Compound & System & Method & Remark & Mo 3d5/2 binding energy (referenced to the Fermi level, calibrated to one measured line) [eV] & XPS chemical shift of Mo 3d5/2 from the substrate component [eV] \\
\hline
bare Mo(110) & surface Mo atom (bonded to 10 Mo, and to Mg of the adsorbate; 0.1 Å below the adsorbate-free surface's top heavy atom) beside intact adsorbed MgCp2, coverage 0.89 per nm² & RPBE ΔSCF on r2SCAN+rVV10 geometries & its lab check passed, but had no case like this; partly dissociated, with a bond stretched by over 18% & 227.45 & -0.45 \\